Computed values

Within WC, a neutral Ni monovacancy (VNi) in NiAg$_{2}$CuO$_{4}$ (No. 10) (32-atom supercell) is found to have a DOS near E$_{F}$ (about ±0.4 eV) of 0.607 states/eV per atom, a net spin magnetic moment per cell of 0.005 μB and a maximum spin magnetic moment on a single atom of 0.001 μB. A neutral Ir monovacancy (VIr) (next to 4 Fe, 6 Ir and 2 Rh) in FeIr$_{2}$Rh (No. 25) (32-atom supercell) was studied in DFT (PBEsol) (remark: not the ground state), where its DOS near E$_{F}$ (about ±0.4 eV) equals 1.164 states/eV per atom, its spin polarisation in the vicinity of the Fermi level equals -5.15 %, its net spin magnetic moment per cell equals 19.65 μB and its maximum spin magnetic moment on a single atom equals 2.605 μB.